{"compound": "ZnHfN2", "space_group": "P3m1", "method": "DFT-r2SCAN", "electron DOS mass [m0]": 7.40, "effective electron mass mn* in the direction of lowest mass [m0]": 0.75, "largest principal value of the conduction-band effective mass tensor [m0]": 4.33, "splitting between the lowest and next conduction bands at the conduction band minimum [eV]": 2.07, "DOS effective mass md* for holes [m0]": 1.19, "effective hole mass mh* along the direction of smallest mass [m0]": 0.44}
{"compound": "Sr3SiO", "space_group": "Imma", "method": "DFT-r2SCAN", "electron DOS mass [m0]": 0.32, "effective electron mass mn* in the direction of lowest mass [m0]": 0.20, "largest principal value of the conduction-band effective mass tensor [m0]": 0.23, "splitting between the lowest and next conduction bands at the conduction band minimum [eV]": 0.02, "DOS effective mass md* for holes [m0]": 0.26, "effective hole mass mh* along the direction of smallest mass [m0]": 0.17}
{"compound": "KCuZnHfSe4", "space_group": "Ama2", "method": "r²SCAN+rVV10", "electron DOS mass [m0]": 0.69, "effective electron mass mn* in the direction of lowest mass [m0]": 0.57, "largest principal value of the conduction-band effective mass tensor [m0]": 1.55, "splitting between the lowest and next conduction bands at the conduction band minimum [eV]": 0.18, "DOS effective mass md* for holes [m0]": 1.34, "effective hole mass mh* along the direction of smallest mass [m0]": 0.40}
{"compound": "PbSnI4", "space_group": "P21/m", "method": "DFT-r2SCAN", "electron DOS mass [m0]": 1.65, "effective electron mass mn* in the direction of lowest mass [m0]": 0.12, "largest principal value of the conduction-band effective mass tensor [m0]": 4.38, "splitting between the lowest and next conduction bands at the conduction band minimum [eV]": 0.00, "DOS effective mass md* for holes [m0]": 2.16, "effective hole mass mh* along the direction of smallest mass [m0]": 0.27}